HISS gives GaYH6 in R-3m (-1% biaxial strain in the (0001) plane) a volume of 8 Å³ per atom.